Computed values

formula  symmetry  case  method  remark  result  measured
YSc2InN4  I4/mmm  -  r2SCAN+SOC  doubtful: it includes the strain energy of another functional's geometry  formation energy from the elements -1.49 eV atom⁻¹  -
WSSe  -  ultrathin sheet, +1% biaxial strain in its plane  GGA-PBE  doubtful  ionisation energy 5.78 eV  -
SnGeSe2  Pmn21  Pm order with 100% unlike pairs  rev-vdW-DF2  -  V/N 25.3 Å3/atom  -
TaNb2V3N6  Pm  -  PET-OMat-S (machine-learned potential)  -  lowest zone-center optical phonon frequency (negative if imaginary) 167.2 cm⁻¹  -
Sn2Pb2CGe3  R3m  -  PET-OMat-S (machine-learned potential)  -  modulus of rigidity (Hill average) 21.27 GPa; aggregate Young's modulus Y (VRH) 55.11 GPa; single-crystal elastic constant C11 75.57 GPa; single-crystal elastic constant C12 32.85 GPa; single-crystal elastic constant C13 24.97 GPa; single-crystal elastic constant C33 87.01 GPa  -
Pb4SSe2Te  P3m1  -  r²SCAN  -  V/N 37.6 Å3/atom  -
CuPt-type Ga2AsSb  -  -  GGA-PBE  doubtful  electronic DOS in a window of about ±0.2 eV centered on the Fermi energy 0.036 states/eV per atom  -
In6WO12  R-3  +1% uniaxial strain along [1-100]  HSE06@PBE  -  calculated minimum vertical band gap 3.635 eV  -
CoCu  Pmmn  -  EAM (force field)  -  bulk modulus K 135 GPa  -
CuPt-ordered Ga2PAs  R3m  -  r2SCAN+D3(BJ)  -  V/N 21.4 Å3/atom  -
TiO2  Fm-3m  on the lattice of ZrO2  GGA-PBEsol  -  calculated minimum vertical band gap 1.388 eV  unstrained TiO2 (anatase, I41/amd): smallest direct gap 3.5 eV
Hf2NS  Pmm2  -  MACE-MPA-0 (machine-learned potential)  -  formation energy from the elements -1.31 eV atom⁻¹  -